DFT (r2SCAN) gives monoclinic In4O3Te3(010) surface (Cm, No. 8) (6.3 Å thick film) an E_vac − E_VBM of 5.68 eV.
HSE06@PBE gives a (0001)-oriented film of SiO2 (~7 Å thick, outermost O replaced by S) an E_vac − E_VBM of 7.96 eV.
DFT (LDA) predicts that a sheet of MgAl2S4 (R-3m) (2 layers) has an E_vac − E_VBM of 5.53 eV.
DFT-PBEsol predicts that trigonal Ge5Sn(11-20) surface (P3m1, No. 156) (film thickness: 8.2 Å, termination: H) has an E_vac − E_VBM of 4.44 eV.